First-principles data

r²SCAN run on Rb2KPb2F7 in C2/m finished: electron density of states mass = 0.72 m_e, effective density of conduction states at 300 K = 1.5e+19 per cm³, distance to the next conduction band = 0.94 eV, hole mass = 2.2 m_e, hole density of states mass = 2.0 m_e, effective density of valence states at 300 K = 7.2e+19 per cm³
r²SCAN+rVV10 run on C4H10HgS2 in C2/c finished: electron density of states mass = 3.0 m_e, effective density of conduction states at 300 K = 1.3e+20 per cm³, distance to the next conduction band = 0.00 eV, hole mass = 2.2 m_e, hole density of states mass = 6.5 m_e, effective density of valence states at 300 K = 4.1e+20 per cm³
r²SCAN run on Cs2Pd(SO4)2 in P-1 finished: electron density of states mass = 14 m_e, effective density of conduction states at 300 K = 1.4e+21 per cm³, distance to the next conduction band = 3.48 eV, hole mass = 10 m_e, hole density of states mass = 13 m_e, effective density of valence states at 300 K = 1.2e+21 per cm³
r²SCAN+rVV10 run on Na2TbTmSe4 in P2/m finished: electron density of states mass = 1.0 m_e, effective density of conduction states at 300 K = 2.7e+19 per cm³, distance to the next conduction band = 0.02 eV, hole mass = 0.72 m_e, hole density of states mass = 1.4 m_e, effective density of valence states at 300 K = 4.2e+19 per cm³
r²SCAN+rVV10 run on Li2InBr3 in P-4m2 finished: electron density of states mass = 0.42 m_e, effective density of conduction states at 300 K = 6.9e+18 per cm³, distance to the next conduction band = 2.01 eV, hole mass = 1.8 m_e, hole density of states mass = 6.1 m_e, effective density of valence states at 300 K = 3.8e+20 per cm³
r²SCAN+rVV10 run on C20H18N2O6 in P-1 finished: electron density of states mass = 2.9 m_e, effective density of conduction states at 300 K = 1.2e+20 per cm³, distance to the next conduction band = 0.98 eV, hole mass = 1.9 m_e, hole density of states mass = 2.2 m_e, effective density of valence states at 300 K = 8e+19 per cm³
r²SCAN run on CaPbMo2O8 in P-3m1 finished: electron density of states mass = 3.5 m_e, effective density of conduction states at 300 K = 1.7e+20 per cm³, distance to the next conduction band = 0.00 eV, hole mass = 2.0 m_e, hole density of states mass = 2.1 m_e, effective density of valence states at 300 K = 7.4e+19 per cm³
r²SCAN+rVV10 run on K2ReCl4F2 in I4/mmm finished: electron density of states mass = 13 m_e, effective density of conduction states at 300 K = 1.1e+21 per cm³, distance to the next conduction band of its spin = 0.53 eV, hole mass = 3.5 m_e, hole density of states mass = 4.5 m_e, effective density of valence states at 300 K = 2.4e+20 per cm³
r²SCAN+rVV10 run on SrAgBiTe3 in P21/m finished: electron density of states mass = 0.67 m_e, effective density of conduction states at 300 K = 1.4e+19 per cm³, distance to the next conduction band = 0.23 eV, hole mass = 0.82 m_e, hole density of states mass = 2.5 m_e, effective density of valence states at 300 K = 9.8e+19 per cm³
r²SCAN+U run on NiCr2O4 in I41/amd finished: electron density of states mass = 3.0 m_e, effective density of conduction states at 300 K = 1.3e+20 per cm³, distance to the next conduction band of its spin = 0.06 eV, distance to the conduction bottom of the other spin = 0.90 eV, hole mass = 2.5 m_e, hole density of states mass = 1.7 m_e
r²SCAN run on Ca2YBiO6 in R3 finished: electron density of states mass = 0.75 m_e, effective density of conduction states at 300 K = 1.6e+19 per cm³, distance to the next conduction band = 3.49 eV, hole mass = 7.4 m_e, hole density of states mass = 15 m_e, effective density of valence states at 300 K = 1.4e+21 per cm³
r²SCAN+rVV10 run on K6RaBr8 in Fm-3m finished: electron density of states mass = 0.39 m_e, effective density of conduction states at 300 K = 6e+18 per cm³, distance to the next conduction band = 0.78 eV, hole mass = 6.7 m_e, hole density of states mass = 19 m_e, effective density of valence states at 300 K = 2.1e+21 per cm³
r²SCAN run on CuMgPdF6 in P42nm finished: electron density of states mass = 5.7 m_e, effective density of conduction states at 300 K = 3.4e+20 per cm³, distance to the next conduction band of its spin = 0.71 eV, hole mass = 6.6 m_e, hole density of states mass = 13 m_e, effective density of valence states at 300 K = 1.1e+21 per cm³
r²SCAN run on Bi2Si3O9 in P63/m finished: electron density of states mass = 1.1 m_e, effective density of conduction states at 300 K = 2.8e+19 per cm³, distance to the next conduction band = 0.87 eV, hole mass = 2.1 m_e, hole density of states mass = 2.1 m_e, effective density of valence states at 300 K = 7.6e+19 per cm³
r²SCAN run on Fe2Ge3 in P-4c2 finished: electron density of states mass = 2.3 m_e, effective density of conduction states at 300 K = 8.9e+19 per cm³, distance to the next conduction band of its spin = 0.19 eV, distance to the conduction bottom of the other spin = 0.03 eV, hole mass = 1.5 m_e, hole density of states mass = 3.5 m_e
r²SCAN run on SrCu2(BO3)2 in I-42m finished: electron density of states mass = 3.3 m_e, effective density of conduction states at 300 K = 1.5e+20 per cm³, distance to the next conduction band of its spin = 0.36 eV, hole mass = 5.1 m_e, hole density of states mass = 11 m_e, effective density of valence states at 300 K = 9.7e+20 per cm³